Calculated properties

uncharged aqueous species [Ta(C4H5NO4)(OH)3], distorted octahedral, singlet, ligand bound by 1 amine N and 2 carboxyl O; ligand, in any protonation state: iminodiacetate by B3LYP-D4/C-PCM with no outer waters -> largest harmonic vibrational wave number ν̃ 3828 cm^-1
the gas-phase ion-pair formation e⁻ + TaCl4(OtBu) → TaCl4⁻ + OtBu⁺ (rearranged) + e⁻ by PBE0-D3(BJ)//ωB97X-D3(BJ) (remark: not checked against measurements; a ground state's spin is unsure) -> thermochemical threshold at 0 K 8.29 eV
otherwise H-saturated Si(001)(2×1), reaction SnCl4(g) → SnCl3* + Cl* (dissociative adsorption; SnCl3 goes to the Ge atom and Cl to the Si atom) at the two atoms of one dimer (bare Si and bare Ge), surface cell area 2.36 nm² by r²SCAN+rVV10 (remark: not checked against measurements) -> energy of reaction, from isolated reactants to product -3.17 eV
Si0.75Ge0.25(001)-(2×1), H-covered, reaction H* + H* → H2(g) (recombinative desorption) at the two atoms of one dimer (Si-H and Si-H), surface cell area 2.41 nm² by transition-state theory on r²SCAN+rVV10 (remark: this method missed its lab check on barriers; one random arrangement of the alloy) -> lg(k/s⁻¹) at 400 °C -6.1, lg(k/s⁻¹) at 600 °C -1.6, lg(k/s⁻¹) at 800 °C 1.2, lg(k/s⁻¹) at 1000 °C 3.1
Nd-substituted Pbca ZrO2 (antipolar orthorhombic), Nd/(all cations) = 18.8%, compensating O vacancy site fraction = 4.69%, unstressed, disorder represented by a single Zr26Nd6O61 quasirandom cell by HSE06 on r²SCAN+rVV10 geometries (remark: not checked against measurements; 4f levels left out) -> calculated band gap (counting any defect levels) 5.2 eV
the reaction NH3* → NH2* + H* on Ru(0001) precovered with 2.5 acac per nm², 1.59 nm² cell, acac: acetylacetonate by RPBE//rev-vdW-DF2 (remark: the barrier may be too high, as the path starts above the reactants' lowest state; the clean surface's cell may differ in width) -> transition-state energy relative to that on the clean surface, both referenced to the gas phase 0.47 eV
clean (110) facet of Mo, reaction Mo(CO)6 → Mo(CO)5* + CO* at a full inhibitor layer of pyrrole (bound by pyrrole → C4H4N* + ½ H2; 4.6 per nm²), 1.54 nm² slab cell, gas phase at 10 Pa by transition-state theory on optB88-vdW//r²SCAN+rVV10 (remark: not checked against measurements; a structure isn't fully relaxed; from a constrained structure, not a true saddle; with estimated vibrations) -> base-10 logarithm of the unimolecular rate constant from the adsorbed state in s⁻¹ at 250 °C -27.9
4-atom W cluster on bare β-Si3N4(0001), minimum-energy configuration found, non-reacted with the surface by PBEsol (remark: the same calculation in r2SCAN+rVV10 missed its lab check; rests on an intact structure that is metastable against reacting with the surface; the surface is metastable, as it has a lower form) -> dissociation energy into adsorbed 2-atom and 2-atom clusters -0.92 eV
4H hexagonal silver by RPBE + Boltzmann transport with electron-phonon scattering (remark: the same calculation in r2SCAN missed its lab check on Hall coefficients for a constant mean free path) -> ordinary Hall effect (OHE) coefficient in a weak a-axis magnetic field at 295 K (negative for electrons) -1.09 ×10⁻¹⁰ m³/C, ordinary Hall resistivity per unit field ρ_H/B at 295 K for weak B along c (negative for electron-like conduction) -0.899 ×10⁻¹⁰ m³/C, ordinary Hall effect (OHE) coefficient averaged over orientations at 295 K (weak field, negative for electrons) -1.03 ×10⁻¹⁰ m³/C, 295 K Hall mobility calculated from directional means (phonon scattering only) 44 cm²/(V s)
amorphous In-Zn oxide (In:Zn = 1:3), Zn atom (neighbours O at 1.90, 1.94, 1.95 and 2.03 Å; nearest metal Zn at 2.92 Å; 4.0 Å from the defect) at an O vacancy holding two H (charge +1; as two H on metals; the missing O was bonded to 1 In and 3 Zn; nearest metals In at 1.9 Å, Zn at 2.1 Å, Zn at 2.2 Å, Zn at 2.4 Å and In at 3.3 Å) by HSE06 on r²SCAN geometries (remark: a learned potential made the glass; the structure isn't a minimum in HSE06; the isotropic part lacks core polarization; this form is never the stable one in HSE06) -> ⁶⁷Zn isotropic hyperfine parameter A_iso -11.9 MHz, ⁶⁷Zn hyperfine coupling A_xx (smallest-magnitude principal value) -8.6 MHz, principal ⁶⁷Zn hyperfine coupling constant of intermediate magnitude -13.0 MHz, ⁶⁷Zn HFC tensor principal value of greatest magnitude -14.2 MHz
Ga2O3 (space group C2/m), β-gallia-type structure, axes b < c < a, β = 104°, in shear on (100) along [00-1], other stresses relaxed by HSE06 on r²SCAN geometries (remark: the same calculation in r2SCAN missed its lab check) -> τ_ideal (est. at r2SCAN γ_peak) 15.1 GPa
surface reaction CHCHCHCCHO(ads) + O(ads) → CHCHCHCCO(ads) + OH(ads) on Cu(111) by harmonic transition-state theory on optB88-vdW//rev-vdW-DF2 (remark: the same calculation in rev-vdW-DF2 missed its lab check on barriers) -> log10 k_fwd (s⁻¹ per site, unit coverages) at 200 °C -0.1, log10 k_fwd (s⁻¹ per site, unit coverages) at 300 °C 2.3, log10 k_fwd (s⁻¹ per site, unit coverages) at 400 °C 4.0, log10 of the reverse rate constant in s⁻¹ at 300 °C, per site at unit coverages 0.8